compound & symmetry & case & functional & remark & surface energy [J/m²] \\
\hline
CsSc6S9 (0001) & P-31m, #162 & - & r2SCAN+rVV10 & - & 0.2 \\
LiZnBeAlS4 (101) & I-4, #82 & - & r2SCAN meta-GGA & - & 0.6 \\
Li2TiN2 (011) & Ibca, #73 & - & r2SCAN meta-GGA & - & 1.7 \\
Gd3ZrO5N & Cmc21 & (110) surface & r2SCAN meta-GGA & - & 1.0 \\
ZnHf6N3 (100) & P21/m, #11 & - & r2SCAN meta-GGA & - & 1.8 \\
Y2OsPtAl2 (001) & Pmc21, #26 & - & r2SCAN meta-GGA & - & 1.5 \\
ErScNi (001) & Pm, #6 & another cut, no spin & r2SCAN meta-GGA & - & 1.2 \\
BaSr11Fe8O24 (110) & Cm, #8 & - & r2SCAN+U & - & 0.9 \\
GaAl3O6 (010) & Pc, #7 & - & r2SCAN meta-GGA & - & 3.1 \\
Ba16TiOsW6O40 (10-1) & Cm, #8 & - & r2SCAN meta-GGA & may be polar & 0.6 \\
TaW4Pt7 (001) & C2, #5 & - & r2SCAN meta-GGA & - & 2.1 \\
alpha-Cu3V2O8 (210) & P-1, #2 & - & r2SCAN+U+rVV10 & - & 0.9 \\
ThNi3 (001) & Pmma, #51 & no spin & r2SCAN+rVV10 & - & 1.7 \\
Sr5Cu6O8 (310) & Im-3m, #229 & - & r2SCAN meta-GGA & may be polar & 0.8 \\
PaOI3 (10-1) & C2/m, #12 & - & r2SCAN+rVV10 & - & 0.1 \\
ZnAl2Te2Se2 (011) & C2, #5 & - & r2SCAN+rVV10 & may be polar & 0.5 \\
NaPb3SnV3O12 (11-20) & P-3, #147 & - & r2SCAN meta-GGA & - & 0.3 \\
HoAl3 (02-27) & R-3m, #166 & - & r2SCAN meta-GGA & - & 1.4 \\
Sc2Mg3Pb3 & P63/mcm & (10-12) surface & r2SCAN meta-GGA & - & 0.7 \\
VNi12CuZn2 & I4/mmm & (001) surface & r2SCAN meta-GGA & - & 2.4 \\
TiFeOs2Al2 (100) & Cmmm, #65 & - & r2SCAN meta-GGA & - & 2.2 \\
Pt3Te8 & R-3 & (11-20) surface & r2SCAN+rVV10 & - & 0.5 \\
Ga11Al12Ge2As23 (0001) & P3m1, #156 & - & r2SCAN meta-GGA & may be polar & 1.0 \\
ZnBeSe2 (120) & Pmc21, #26 & - & r2SCAN meta-GGA & - & 0.4 \\